DFT results

When Sn in place of one Rh atom 3.3 Å below the Si-terminated MnP-type RhSi(011) surface (axes b < a < c) is calculated with rev-vdW-DF2 (remark: a whole plane shifted sideways, so it may depend on the slab's size), the z(Sn) − z(top atoms of clean surface) is -3.11 Å, the displacement Δr of Sn from its nominal lattice site is 0.23 Å, the nearest-neighbor Sn–Si distance is 2.66 Å, the nearest-neighbor Sn–Rh distance is 2.74 Å, the AIM atomic charge q_Sn is 0.49 e and the maximum atomic displacement d_max in the host is 0.54 Å.